DFT results

[r2SCAN+rVV10 with HSE06 band edges] β-TeO2 in Pbca, substitutional Nb on the Te site, in the growth that favours it most (remark: further charges may be stable): defect formation energy at mid-gap = 1.27 eV
[r2SCAN with HSE06 band edges] ZnWN2 in P6_3/mmc, substitutional Mn on the Zn site, in equilibrium with the phases into which the crystal would decompose (remark: Its formation energy is below zero at every Fermi level, so either the crystal takes up this defect in bulk, or a competing phase that would limit it isn't listed): defect formation energy at mid-gap = -0.11 eV